rev-vdW-DF2 predicts that an ordered monolayer of the carboxylic acid C9H18O2 (R-COOH → RCOO* + ½ H2, R = octyl) on clean copper (100) surface (areal density 3.94 nm⁻², 1-molecule supercell) (remark: this kind of calculation missed its lab check; such changes were mostly too negative) has an overlayer-induced change in work function ΔW of -0.88 eV.